Simulation summary

Formula & System & Functional & Remark & Alloy formation energy referenced to the corresponding CrSiTe$_3$ and CrSiS$_3$ sheets [meV/atom] \\
\hline
Cr$_2$Si$_2$TeS$_5$ & nanosheet & WC & not the ground state; doubtful: it includes the strain energy of another functional's geometry & 14.64 \\